DFT results

monoclinic HfO<sub>2</sub> (-111) surface after fluorination (18.3 × 10¹⁴ F atoms/cm²), surface Hf atom (bonded to 3 O and 4 F, and to F of the adsorbate; 2.1 Å below the adsorbate-free surface's top heavy atom) beside intact adsorbed BF3, adsorbed at a surface density of 0.76 × 10¹⁴ per cm²
functional: PBEsol ΔSCF on r²SCAN+rVV10 geometries
remark: its lab check passed, but had no case like this; the surface is metastable, as it has a lower form; its calibration, in a metal, may not carry over; a bond of the surface opens; less sure for a transition metal in a compound
core-level Hf 4f7/2 binding energy (from the vacuum level of the adsorbate-free surface, calibrated to one measured line): 24.35 eV